Compound  Symmetry  Case  Method  Remark  E_form [eV/atom]  expt.
Hf5TiCr2N8  I4/mmm  -  SCAN  doubtful: it includes the strain energy of another functional's geometry  -1.6  -
ordered InSe₀.₅S₀.₅  P6₃mc, No. 186  -  r2SCAN+D3(BJ)  -  -0.7  -
ordered PtS₀.₇₅SeTe₀.₂₅  Pm, No. 6  -  MACE-MPA-0 (machine-learned potential)  doubtful: it includes the strain energy of another functional's geometry  -0.3  -
SrHfRu4Si4  C2/m  -  PET-MAD-S 1.6 (machine-learned potential)  -  -0.7  -
Li₃Si₂  P4/mbm, No. 127  -  DFT (PBEsol)  doubtful  -0.2  -
Pt2BiP3  P21  -  PET-OMat-S (machine-learned potential)  -  -0.4  -
C3Si3N8  Pm  -  DFT (r2SCAN)  doubtful  -0.1  -
ScAl3Ga4O12  R3  -  SevenNet-l3i5 (machine-learned potential)  -  -2.4  -
germanium nitride  I4̄3d, No. 220  -  DFT (r2SCAN)  -  -0.1  Ge3N4 (phase not stated): formation enthalpy = -65.3 kJ/mol (298 K)
ordered RbCl₀.₅I₀.₅  P4/mmm, No. 123  -  PBE+D3(BJ)  doubtful: it includes the strain energy of another functional's geometry  -1.9  -
Sn₂Au  Pbca, No. 61  -  DFT-LDA  doubtful: it includes the strain energy of another functional's geometry  -0.1  formation enthalpy = -42.5 kJ/mol (ε, orthorhombic)
GeHfSiO6  P2  -  MACE-MPA-0 (machine-learned potential)  -  -2.7  -
potassium hydride  Fm3̄m, No. 225  -  vdW-DF-C09  -  -0.4  formation enthalpy = -13.819 kcal/mol (298 K, reaction calorimetry with water)
PbCl2-type thorium disulfide  Pnma, No. 62  -  PET-MAD-S 1.6 (machine-learned potential)  -  -2.4  formation enthalpy = -626.3 kJ/mol, or -2.164 eV/atom (298 K)
CuNiS2  P3m1  -  DFT (r2SCAN)  -  -0.3  -
ordered MgH₂Mo₀.₅W₀.₅O₅  P1, No. 1  -  DFT (PBEsol)  doubtful: it includes the strain energy of another functional's geometry  -2.0  -
ordered GaAs₀.₇₅P₀.₂₅  P4̄3m, No. 215  -  DFT-LDA  -  -0.4  -
PbSb2Te4  R-3m  sheet, 1 layer  PET-MAD-S 1.6 (machine-learned potential)  doubtful: it includes the strain energy of another functional's geometry  -0.2  -
Co₃Si₂  P6̄m2, No. 187  -  DFT (PBEsol)  -  -0.4  -
ordered Cd₀.₅Mg₀.₅Te  P3m1, No. 156  -  DFT-LDA  -  -0.6  -
Mo₂W  I4/mmm, No. 139  -  SevenNet-l3i5 (machine-learned potential)  -  0.0  -
TaSiC₂  P6₃mc, No. 186  -  DFT (PBE)  -  0.1  -
2H-WS2  P63/mmc  -  rev-vdW-DF2  -  -1.0  formation enthalpy = -259.4 kJ/mol (hexagonal, 298 K)
Ti4S4TeSe3  P3m1  sheet, 1 layer  r2SCAN+D3(BJ)-ATM+SOC  doubtful: it includes the strain energy of another functional's geometry  -1.3  -